Calculated properties

## Mg2Zr2Pt3 (R-3m)
OFR2 results
DOS near E_F (about ±0.2 eV): 0.501 states/eV per atom

## RbNa2Bi (Cmcm)
DFT-PBEsol results
DOS near E_F (about ±0.2 eV): 0.140 states/eV per atom
G_VRH: 4.49 GPa
VRH-averaged elastic modulus E: 11.47 GPa
ΔE relative to Fm-3m: 25.69 meV/atom
Poisson's ratio (Voigt–Reuss–Hill average): 0.278
speed of sound (longitudinal, polycrystalline): 2.035 km/s

## rhombohedral LaFeO3 (R-3c), +2% uniaxial strain along [11-20], other dimensions held
DFT-PBEsol results
remark: doubtful: the cells may differ in a second way, such as a distortion that only some of them made, so their differences needn't come from the stated change
DOS near E_F (about ±0.2 eV): 0.532 states/eV per atom
spin polarization near the Fermi level: -65.57 %
energy relative to the unstrained structure: 3.299 meV/atom

## gold (P6/mmm)
HSE03 results
DOS near E_F (about ±0.2 eV): 0.227 states/eV per atom
avg. Fermi velocity v_F: 17.31 10⁵ m/s

## Mg4GaPb5 (P4/mmm)
optB88-vdW results
DOS near E_F (about ±0.2 eV): 0.430 states/eV per atom

## Pd5Mn (Cmmm)
DFT-PBEsol results
DOS near E_F (about ±0.2 eV): 1.149 states/eV per atom
spin polarization near the Fermi level: 12.25 %
maximum local spin moment: 3.822 Bohr magnetons

## Sb2B2PAs3 (Cm)
SCAN+rVV10 results
DOS near E_F (about ±0.2 eV): 0.159 states/eV per atom

## Ti3Pd5 (P4/mmm)
DFT-PBEsol results
DOS near E_F (about ±0.2 eV): 0.668 states/eV per atom

## AlB3N2P2 (Pmm2)
r2SCAN-L results
DOS near E_F (about ±0.2 eV): 0.165 states/eV per atom

## TiWCoCu (Pm)
EV93 results
DOS near E_F (about ±0.2 eV): 0.596 states/eV per atom
spin polarization near the Fermi level: 11.96 %
maximum local spin moment: 0.858 Bohr magnetons

## Ag2CuAsTe4 (I-4), on the lattice of Ag2CuPTe4
EV93 results
DOS near E_F (about ±0.2 eV): 0.191 states/eV per atom

## YPdGa (P-62m), -2.4% biaxial strain in the (0001) plane, other dimensions held
DFT-PBEsol results
remark: doubtful
DOS near E_F (about ±0.2 eV): 0.661 states/eV per atom

## PtAlNi (P3m1)
DFT-r2SCAN results
DOS near E_F (about ±0.2 eV): 0.718 states/eV per atom

## V2Se3 (C2/m), +1.6% uniaxial strain along [010]
vdW-DF-C09 results
remark: doubtful: the average over energy may be far from the value at the Fermi level itself, and can even change the other way
DOS near E_F (about ±0.2 eV): 0.446 states/eV per atom

## TiPdSi (P4/nmm)
MS-PBEl results
DOS near E_F (about ±0.2 eV): 0.762 states/eV per atom

## TiAl2 (Cmmm), +0.75% biaxial strain in the (100) plane
DFT-HSE06 results
DOS near E_F (about ±0.2 eV): 0.299 states/eV per atom
energy relative to the unstrained structure: 1.272 meV/atom
average in-plane stress (tensile positive): 1.766 GPa